Calculated properties

Calculations on orthorhombic Au1 S1 Tl1 (space group Pmma, orthorhombic) with r²SCAN+rVV10 yield a computed electronic band gap of 0.07 eV.
With HSE, we obtain for triclinic C<sub>12</sub>H<sub>8</sub>ClNO<sub>2</sub>S<sub>2</sub> (space group P-1, triclinic) a computed electronic band gap of 2.45 eV.
With HSE, we obtain for tetragonal Ge1 Hf2 O8 Zr1 (space group I-42m, tetragonal) a computed electronic band gap of 6.01 eV.
Calculations on Li2SbSe3 (space group C2/m) with r²SCAN yield a computed electronic band gap of 0.00 eV.
Calculations on NaInBr4 (space group P212121) with HSE yield a computed electronic band gap of 3.92 eV.
With HSE, we obtain for C4H8N2O2S (space group P-1) a computed electronic band gap of 3.46 eV.
With HSE, we obtain for monoclinic Ba3 Si2 Zn1 (space group P2<sub>1</sub>/c, monoclinic) a computed electronic band gap of 0.80 eV.
Calculations on monoclinic Ge1 Se4 Sn1 Sr2 (space group P2/m, monoclinic) with HSE yield a computed electronic band gap of 1.56 eV.
Calculations on CaGa4Se7 (space group Pmn21) with HSE yield a computed electronic band gap of 2.86 eV.
Calculations on tetragonal Pr5 Tl3 (space group I4/mcm, tetragonal) with r²SCAN (remark: 4f levels left out) yield a computed electronic band gap of 0.00 eV.
Calculations on monoclinic As1 O2 (space group P2<sub>1</sub>/m, monoclinic) with r²SCAN+rVV10 yield a computed electronic band gap of 4.02 eV.
With HSE, we obtain for monoclinic ordered In<sub>0.25</sub>Al<sub>0.75</sub>N (space group Cm, monoclinic) a computed electronic band gap of 3.50 eV.
Calculations on tetragonal Cl2 Cs1 K2 O1 Rb1 (space group I4mm, tetragonal) with r²SCAN+rVV10 yield a computed electronic band gap of 1.38 eV.
With HSE, we obtain for tetragonal Cu2 La1 O2 Sc1 Se2 (space group P4mm, tetragonal) a computed electronic band gap of 1.85 eV.
With HSE, we obtain for rhombohedral P2 Pt1 S6 (space group R3, rhombohedral) a computed electronic band gap of 2.09 eV.
Calculations on monoclinic Ba1 Co1 F4 (space group Cc, monoclinic) with GW (G0W0 from r²SCAN) yield a computed electronic band gap of 5.80 eV.
Calculations on La2Ir2Ga3 (space group C2/m) with r²SCAN yield a computed electronic band gap of 0.00 eV.
Calculations on orthorhombic Mn2 O9 P2 (space group Pnma, orthorhombic) with HSE yield a computed electronic band gap of 2.03 eV.
Calculations on tetragonal Gd1 K1 O7 Ta2 (space group P4/mmm, tetragonal) with HSE yield a computed electronic band gap of 3.63 eV.
With HSE, we obtain for trigonal F6 Li1 Sc1 Sr1 (space group P-31c, trigonal) a computed electronic band gap of 9.78 eV.
With HSE, we obtain for monoclinic Ag1 Au1 S2 (space group C2/m, monoclinic) a computed electronic band gap of 0.17 eV.
Calculations on triclinic Ag2 Cl8 Tc1 Tl1 (space group P-1, triclinic) with r²SCAN+rVV10 yield a computed electronic band gap of 0.14 eV.
Calculations on rhombohedral Co8 Fe3 Ga4 Hf1 (space group R-3m, rhombohedral) with r²SCAN yield a computed electronic band gap of 0.00 eV.
With HSE, we obtain for RbKCdF4 (space group I4mm) a computed electronic band gap of 5.87 eV.